According to DFT (r2SCAN), orthorhombic phosphorus oxynitride (I2<sub>1</sub>2<sub>1</sub>2<sub>1</sub>, No. 24) has a calculated density of 2.72 g/cm3, an E<sub>hull</sub> (compound itself excluded from the hull) of -56 meV per atom and an E<sub>coh</sub> of 4.96 eV per atom.
At the r²SCAN+rVV10 level, monoclinic BaAsS<sub>3</sub> (P2<sub>1</sub>/c, No. 14) shows a calculated density of 4.01 g/cm3 and an E<sub>coh</sub> of 4.04 eV per atom.
At the DFT (r2SCAN) level, hexagonal Ta<sub>5</sub>Ga<sub>3</sub> (P6<sub>3</sub>/mcm, No. 193) shows a calculated density of 13.77 g/cm3, an E<sub>hull</sub> (compound itself excluded from the hull) of 104 meV per atom, an E<sub>coh</sub> of 6.28 eV per atom and a N(E<sub>F</sub>) of 0.76 per eV per atom.
According to r²SCAN+rVV10, ThTe2 (P-62m) has a calculated density of 8.62 g/cm3, an E<sub>hull</sub> (compound itself excluded from the hull) of -44 meV per atom, an E<sub>coh</sub> of 5.24 eV per atom and a N(E<sub>F</sub>) of 0.05 per eV per atom.
According to DFT (r2SCAN), monoclinic NaBH<sub>3</sub> (C2/m, No. 12) has a calculated density of 1.28 g/cm3, an E<sub>hull</sub> (compound itself excluded from the hull) of 2 meV per atom and an E<sub>coh</sub> of 3.22 eV per atom.
At the DFT (r2SCAN) level, orthorhombic LiLaTi<sub>2</sub>O<sub>6</sub> (Cmcm, No. 63) shows a calculated density of 4.91 g/cm3, an E<sub>hull</sub> (compound itself excluded from the hull) of 31 meV per atom and an E<sub>coh</sub> of 6.53 eV per atom.
According to DFT (r2SCAN), rhombohedral rhodium(III) sulfide (R-3c, No. 167) has a calculated density of 6.14 g/cm3 and an E<sub>coh</sub> of 4.56 eV per atom. Experimentally, Rh2S3 (Pbcn) has a cohesive energy of 4.61 eV per atom. Experimentally, Rh2S3 (orthorhombic, Pbcn) has a density of 6.4 g/cm³.
According to DFT (r2SCAN), tetragonal AcMgSi (I4/mmm, No. 139) has a calculated density of 5.74 g/cm3, an E<sub>coh</sub> of 3.79 eV per atom and a N(E<sub>F</sub>) of 0.271 per eV per atom.
According to r²SCAN+rVV10, NaCl-type ytterbium monoselenide has a calculated density of 8.65 g/cm3, an E<sub>hull</sub> (compound itself excluded from the hull) of -474 meV per atom, an E<sub>coh</sub> of 4.77 eV per atom and a N(E<sub>F</sub>) of 0.47 per eV per atom.
According to r²SCAN+rVV10, monoclinic BaSeS (C2/m, No. 12) has a calculated density of 4.63 g/cm3, an E<sub>hull</sub> (compound itself excluded from the hull) of 49 meV per atom and an E<sub>coh</sub> of 4.30 eV per atom.
According to DFT (r2SCAN), orthorhombic K<sub>2</sub>Cu<sub>9</sub>S<sub>6</sub> (Pmm2, No. 25) has a calculated density of 4.54 g/cm3, an E<sub>coh</sub> of 3.68 eV per atom and a N(E<sub>F</sub>) of 0.209 per eV per atom.
According to DFT (r2SCAN), CaCuSi (P63/mmc) has a calculated density of 3.63 g/cm3, an E<sub>hull</sub> (compound itself excluded from the hull) of 15 meV per atom, an E<sub>coh</sub> of 3.97 eV per atom and a N(E<sub>F</sub>) of 0.81 per eV per atom.